First-principles data

We ran PBEsol on SiS2 (C2/m) and found that its mean S-site bond distance (CN = 3) is 2.308 Å.
When monoclinic platinum gold sulfide (PtAuS₂) (P2/m, no. 10) is calculated with r2SCAN, the mean S-site bond distance (CN = 3) is 2.353 Å.
We ran r2SCAN+rVV10 on monoclinic molybdenum platinum sulfide (MoPt₂S₆) (C2/m, no. 12) and found that its mean S-site bond distance (CN = 3) is 2.415 Å.